Computed values

Calculations on the band of the skeletal bend at CH bonded to two C and Ru (the lower in wavenumber of 2 such; one mode per cell) at the reacting site before the step C5H5* → C5H4* + H* (earlier: Cp is adsorbed alone) on clean Ru(0001) surface (1.0 nm² cell) with r2SCAN+rVV10 yield a share of the named motion in the band of 65 %. With r2SCAN+rVV10, we obtain for the band of the skeletal bend at CH bonded to two C and Ir (mixed with the antisymmetric Ir-C stretch of CH bonded to two C and Ir; the lower in wavenumber of 2 such; one mode per cell) at the reacting site after the step O-H* + Ir(EtCp)(cod) → O-Ir(cod)* + EtCpH (cod = 1,5-cyclooctadiene) on low-cristobalite SiO2(101) (single-silanol coverage: 4.9 nm⁻²) (1.6 nm² cell) (remark: the product may have lower forms) a share of the named motion in the band of 50 %. Calculations on the band of the bend of OH bonded to two Hf (mixed with the Hf-O stretch of OH bonded to two Hf; the 5th highest in wavenumber of 5 such; 5 modes per cell) at the reacting site after the step O-H* + O-HfCl3* → (O)2HfCl2* + HCl (earlier: HfCl4 binds at O-H and loses Cl as HCl) on amorphous HfO2 surface model (OH coverage = 6.7 nm⁻²) (1.2 nm² cell) with r2SCAN+rVV10 (remark: one small patch, and a learned potential made the glass; the product may have lower forms) yield a share of the named motion in the band of 75 %. With r2SCAN+rVV10, we obtain for the band of the rock of CH3 bonded to N (mixed with the antisymmetric N-C stretch of CH3 bonded to N; the 4th highest in wavenumber of 4 such; one mode per cell) at the reacting site after the step N-H* + SiMe3(NMe2) → N-SiMe2(NMe2)* + CH4 on β-Si3N4(0001) with 6.0 NH2/nm² and 6.0 NH/nm² (1.5 nm² cell) (remark: the product may have lower forms) a share of the named motion in the band of 75 %. Calculations on the band of the Hf-Cl stretch of Cl bonded to Hf (mixed with the antisymmetric Zn-O stretch of O bonded to Hf and three Zn; one mode per cell) at the reacting site after the step HfCl4 → HfCl3* + Cl* on bare wurtzite ZnO(10-10) (1.3 nm² cell) with r2SCAN+rVV10 (remark: the product may have lower forms; less sure, as it couples to atoms that were held) yield a share of the named motion in the band of 75 %. With r2SCAN+rVV10, we obtain for the band of the torsion of OH2 bonded to Al (mixed with the Al-O stretch of OH bonded to Al; one mode per cell) on AlN(0001) with 0.75 ML OH and 0.25 ML H2O on the top-layer Al atoms (1.0 nm² cell) (remark: the slab has an unscreened polarization field; noisy force constants) a share of the named motion in the band of 36 %. With r2SCAN+rVV10, we obtain for the band of the skeletal bend at Al bonded to four O (the lower in wavenumber of 2 such; 4 modes per cell) at the reacting site after the step O-AlMe(OiPr)* + H2O → O-Al(OH)(OiPr)* + CH4 (earlier: AlMe2(OiPr) monomer binds at O-H and loses Me as CH4) on amorphous InGaZnO4 surface model (OH coverage = 6.9 nm⁻²) (1.2 nm² cell) (remark: one small patch, and a learned potential made the glass; the product may have lower forms) a share of the named motion in the band of 28 %.